[transition-state theory on r²SCAN+rVV10] Si(111), with one H on each top Si atom, etch step (*Si)SiHF2 + HCl(g) → *SiH + SiHClF2(g) (HCl breaking the last Si-Si back bond), 1.15 nm² cell (remark: this method missed its lab check on barriers): log₁₀[r(1 Torr, 25 °C)/s⁻¹] for reaction from the gas phase (r per free site) = -16.7, log₁₀[r(1 Torr, 250 °C)/s⁻¹] for reaction from the gas phase (r per free site) = -8.6, log₁₀[r(1 Torr, 600 °C)/s⁻¹] for reaction from the gas phase (r per free site) = -4.2, log10 of the elementary-step rate constant in s⁻¹ from the adsorbed state at T = 25 °C = -10.3, log10 of the elementary-step rate constant in s⁻¹ from the adsorbed state at T = 250 °C = -1.1